DFT results

[HSE06] Cs2BaGe2Te4 [No. 12]: mean distance d_avg of the 5 nearest atoms from the Ge site = 2.981 angstrom
[PBEsol] Ge6S5 [No. 12]: mean distance d_avg of the 5 nearest atoms from the Ge site = 2.660 angstrom